DFT results

Formula, Case, Theory, Remark, "log10 of the net rate per site in s⁻¹ at 150 °C, ignoring competing reactions", "log10 of the net rate per site in s⁻¹ at 250 °C, ignoring competing reactions", "log10 of the net rate per site in s⁻¹ at 350 °C, ignoring competing reactions"
OH-terminated amorphous HfO2 (6.7 OH nm⁻²), "reaction O-[C4H12NSi]* + Hf(NEtMe)4 → O-Hf(NEtMe)3* + [C4H12NSi]NEtMe (Hf(NEtMe)4 = tetrakis(ethylmethylamido)hafnium) at a full inhibitor layer of bis(dimethylamino)dimethylsilane (bound by SiMe2(NMe2)2 + H* → SiC4H12N* + C2H7N; 1.7 per nm²), 1.19 nm² periodic slab, gas held at 10 Pa", transition-state theory on ωB97M-V//r2SCAN+rVV10, "not checked against measurements; a higher saddle may lie on the way; from a constrained structure, not a true saddle; one patch of a glass that a learned potential made; other bonds change too; the true top may be higher; with estimated vibrations", -15.1, -13.3, -12.0